Computed values

BEEF-vdW on rev-vdW-DF2 geometries run on unmodified gold (111), ordered monolayer of the amine C6H7N (R-NH2 → RNH2*, R = phenyl) (remark: not checked against measurements; without the herringbone reconstruction; a small difference, which magnifies errors; at one density or more, no molecule is bonded to the surface; at one density or more, not every molecule is bonded to the surface) finished: reaction energy per additional molecule as coverage goes from 3.92 to 4.58 nm⁻² (negative if favourable) = -0.5 eV
rev-vdW-DF2 run on clean β-Ga2O3 (010) surface, ordered monolayer of C6H6O (R-OH → RO* + H*, R = phenyl, H* on a surface anion) (remark: not checked against measurements; the uncoated surface has a lower, rebuilt form; a small difference, which magnifies errors) finished: reaction energy per additional molecule as coverage goes from 2.91 to 4.37 nm⁻² (negative if favourable) = -1.7 eV
BEEF-vdW on rev-vdW-DF2 geometries run on clean AlN(10-10), ordered monolayer of the thiol C11H24S (R-SH → RS* + H*, R = undecyl, H* on a surface anion) (remark: not checked against measurements; a small difference, which magnifies errors) finished: reaction energy per additional molecule as coverage goes from 2.59 to 3.24 nm⁻² (negative if favourable) = -4.3 eV, reaction energy per additional molecule as coverage goes from 3.24 to 4.32 nm⁻² (negative if favourable) = -2.7 eV
r2SCAN+rVV10 on rev-vdW-DF2 geometries run on clean rutile SnO2 (110) surface, ordered monolayer of the sulfonic acid C8H18O3S (R-SO3H → RSO3* + H*, R = octyl, H* on a surface anion) (remark: not checked against measurements; sensitive to the slab's thickness; a small difference, which magnifies errors; at one density or more, not every molecule is bonded to the surface) finished: reaction energy per additional molecule as coverage goes from 3.11 to 4.66 nm⁻² (negative if favourable) = -1.8 eV
rev-vdW-DF2 run on clean GaN(10-10), ordered monolayer of the phosphonic acid C11H25O4P (R-PO(OH)2 → RPO3H* + H*, R = 11-hydroxyundecyl, H* on a surface anion) (remark: not checked against measurements; a small difference, which magnifies errors; at one density or more, protons moved, so the layer isn't quite the equation's product) finished: reaction energy per additional molecule as coverage goes from 2.43 to 3.04 nm⁻² (negative if favourable) = -6.6 eV, reaction energy per additional molecule as coverage goes from 3.04 to 4.06 nm⁻² (negative if favourable) = -2.7 eV
BEEF-vdW on rev-vdW-DF2 geometries run on bare tetragonal SrTiO3(001), SrO-ended, ordered monolayer of the amine C10H6F17N (R-NH2 → RNH2*, R = 1H,1H,2H,2H-perfluorodecyl) (remark: not checked against measurements; a small difference, which magnifies errors) finished: reaction energy per additional molecule as coverage goes from 1.65 to 2.20 nm⁻² (negative if favourable) = -1.2 eV, reaction energy per additional molecule as coverage goes from 2.20 to 3.30 nm⁻² (negative if favourable) = -1.3 eV
r2SCAN+rVV10 on rev-vdW-DF2 geometries run on bare rutile GeO2(110), ordered monolayer of the phosphonic acid C6H7O3P (R-PO(OH)2 → RPO3H* + H*, R = phenyl, H* on a surface anion) (remark: not checked against measurements; sensitive to the slab's thickness; a small difference, which magnifies errors; at one density or more, a proton has passed between the heads, so the equation gives their average form) finished: reaction energy per additional molecule as coverage goes from 2.80 to 3.74 nm⁻² (negative if favourable) = -1.9 eV
optB88-vdW on rev-vdW-DF2 geometries run on unmodified platinum (111), ordered monolayer of the amine C12H27N (R-NH2 → RNH2*, R = dodecyl) (remark: not checked against measurements; a small difference, which magnifies errors) finished: reaction energy per additional molecule as coverage goes from 3.75 to 4.28 nm⁻² (negative if favourable) = -1.3 eV, reaction energy per additional molecule as coverage goes from 4.28 to 5.00 nm⁻² (negative if favourable) = -1.8 eV